Computed values

LDA run on NaK2F3 (I4/mmm) finished: elastic constant C33 = 112.7 GPa, elastic constant C44 = 16.32 GPa, Poisson's ratio (Hill average) = 0.281, longitudinal speed of sound in a polycrystal = 5.412 km/s, transverse speed of sound in a polycrystal = 2.988 km/s, elastic Debye temperature = 397.9 K
r2SCAN run on SrCaTi₂N₄ (P4mm, #99) finished: volume = 14.0 Å³/atom